PBEsol on HSE06 geometries predicts that v$_{Ga}$–Sn$_{Ga}$ in gallium monoarsenide (charge 0, spin 1, about Cs symmetry, nucleus: As with 4 Ga at 2.45 to 2.48 Å, 4.1 Å from the atom with the most spin, mean of 2 alike) (remark: probably depends on the cell's size; the isotropic part lacks core polarization; in a test radical the isotropic part was over 25% off the all-electron value) has a ⁷⁵As isotropic hyperfine coupling constant a$_{iso}$ of 6.12 MHz and a ⁷⁵As anisotropic hyperfine constant b (A∥ = a + 2b) of 8.07 MHz.